Calculated properties

compound	symmetry	case	functional	result	lab value
awaruite (Ni$_{3}$Fe)	-	-	mBEEF	D(E) averaged from about 0.2 eV below to about 0.2 eV above E$_{F}$ 0.595 states/eV per atom; Fermi-surface average of v$_{F}$ 3.895 10⁵ m/s; spin polarization near the Fermi level -55.85 %; largest on-site spin moment 3.156 Bohr magnetons	ordered moment = 3 μB (for Fe, ordered alloy, approximate value, neutron scattering)
Al4AsS3	I4/mmm	+2.4% uniaxial strain along [001]	DFT (PBEsol)	D(E) averaged from about 0.2 eV below to about 0.2 eV above E$_{F}$ 0.326 states/eV per atom; strain energy 3.635 meV per atom; tension-positive uniaxial stress 2.719 GPa	-
Nb$_{2}$ZnC	P6$_{3}$/mmc	-	HSE06 hybrid DFT	D(E) averaged from about 0.2 eV below to about 0.2 eV above E$_{F}$ 0.248 states/eV per atom	-
HfZr$_{2}$Se$_{3}$Te$_{3}$	P3m1	at 1.5 GPa	MS-PBEl	D(E) averaged from about 0.2 eV below to about 0.2 eV above E$_{F}$ 0.229 states/eV per atom	-